Simulation summary

According to LDA, Ba-doped polar orthorhombic ZrO$_2$ (Pca2₁) with Ba on 3.12% of cation sites and charge-compensating vacancies on 1.56% of O sites (uniform cation-plane-crossing switching path through Pbcm (oxygen crosses), (111) film, ε$_{biax}$ = -2%, one quasirandom Zr$_{31}$BaO$_{63}$ cell) (remark: the same calculation in r2SCAN+rVV10 missed its lab check; real films switch at far lower fields) has an intrinsic coercive field from the path's steepest slope (forward) of 14.6 MV/cm and an intrinsic coercive field from the path's steepest slope (backward) of 18.0 MV/cm.